First-principles data

compound	space group	case	functional	remark	result
indium monotelluride	-	two-dimensional crystal	DFT-PBE	-	VBM depth below vacuum 5.4 eV
WTaS₂Se₂	P3m1	As_S (next to 3 W), biaxial ε∥ = -2.4% on (0001), 25% As	DFT (r2SCAN)	doubtful	near-Fermi-level density of states (DOS, window half-width ≈ 0.4 eV) 0.530 states/eV per atom